RPBE predicts that a single cobalt adatom on Co(0001) under a 3% biaxial tensile strain has a nearest-neighbour distance to Co at the preferred adsorption site of 2.28 Å, a height above the topmost atom of the clean surface at the most stable adsorption site of 1.69 Å, a Bader charge at the most stable site of 0.03 e, an absolute Hirshfeld spin moment of the adatom at its most stable site of 2.16 Bohr magnetons and an energy of the hcp hollow relative to the fcc hollow of -0.108 eV.